| compound | symmetry | system | method | result |
|---|---|---|---|---|
| Nb₂CN | #166 | +1% biaxial (101̄0) strain at constant perpendicular cell length | LDA | electronic density of states near the Fermi level (within about 0.2 eV) 0.317 states/eV per atom; average Fermi velocity 7.253 10⁵ m/s |
| AgCuZn2 | P4/mmm | +4.5% uniaxial strain along [110], other dimensions held | WC | electronic density of states near the Fermi level (within about 0.2 eV) 0.262 states/eV per atom; average Fermi velocity 11.89 10⁵ m/s |
| Zn₂PtPd | #123 | - | LDA | electronic density of states near the Fermi level (within about 0.2 eV) 0.323 states/eV per atom; average Fermi velocity 7.761 10⁵ m/s |
| FeCo6Pt | P4/mmm | - | PBE | electronic density of states near the Fermi level (within about 0.2 eV) 1.150 states/eV per atom; spin polarization ratio near the Fermi energy -66.96 %; maximum atom-resolved spin moment 2.563 Bohr magnetons |
| TaMoTe₄ | #187 | +2% biaxial (0001) strain at constant perpendicular cell length | PBEsol | electronic density of states near the Fermi level (within about 0.2 eV) 0.531 states/eV per atom |
| VTiO₄ | #119 | initial space group I4̄m2 | WC | electronic density of states near the Fermi level (within about 0.2 eV) 0.546 states/eV per atom; spin polarization ratio near the Fermi energy 93.55 %; maximum atom-resolved spin moment 0.943 Bohr magnetons |
| RhRu | #5 | (010) plane strained biaxially by -1% | r²SCAN | electronic density of states near the Fermi level (within about 0.2 eV) 0.894 states/eV per atom; elastic strain energy 5.721 meV atom⁻¹; average in-plane normal stress (+ tensile, − compressive) -6.637 GPa |
| CuAuTa₆ | #200 | - | WC | electronic density of states near the Fermi level (within about 0.2 eV) 1.393 states/eV per atom |